Calculated properties

NbZnO3F in C2/m, evaluated at temperature T = 600 K
functional: DFT (r2SCAN)
median free path (heat carriers): 7.3 nm
median speed (heat carriers): 2.9 km/s
median lifetime (heat carriers): 2.3 ps

BaNb8O14 in Pbam, at 600 K
functional: DFT (r2SCAN)
median free path (heat carriers): 29 nm
median speed (heat carriers): 3.6 km/s
median lifetime (heat carriers): 7.7 ps

double perovskite WCoBa2O6, evaluated at temperature T = 300 K
functional: r2SCAN+U
median free path (heat carriers): 23 nm
median speed (heat carriers): 2.7 km/s
median lifetime (heat carriers): 8.9 ps

LiCrS2 in P-3m1, at 600 K
functional: DFT (r2SCAN)
median free path (heat carriers): 8.8 nm
median speed (heat carriers): 3.6 km/s
median lifetime (heat carriers): 2.6 ps

PtCoNd2O6 in P21/c, evaluated at temperature T = 600 K
functional: r2SCAN+U
median free path (heat carriers): 18 nm
median speed (heat carriers): 2.6 km/s
median lifetime (heat carriers): 6.6 ps

CaPdB2O6 in R-3, evaluated at temperature T = 600 K
functional: DFT (r2SCAN)
median free path (heat carriers): 23 nm
median speed (heat carriers): 3.7 km/s
median lifetime (heat carriers): 5.2 ps

double perovskite strontium yttrium tantalate, evaluated at temperature T = 300 K
functional: DFT (r2SCAN)
median free path (heat carriers): 26 nm
median speed (heat carriers): 2.8 km/s
median lifetime (heat carriers): 7.8 ps

AgV2O6 in P-1, at 600 K
functional: DFT (r2SCAN)
median free path (heat carriers): 3.5 nm
median speed (heat carriers): 2.9 km/s
median lifetime (heat carriers): 1.6 ps